amorphous form of InGaZnO4, O atom (bonded to 1 In, 1 Ga and 1 Zn at 1.82 to 2.17 Å), pristine, quenched model 3 / HSE06 on r2SCAN geometries (remark: such values missed their lab check; a learned potential made the glass) / electric quadrupole coupling constant C_Q of the O-17 nucleus 4.71 MHz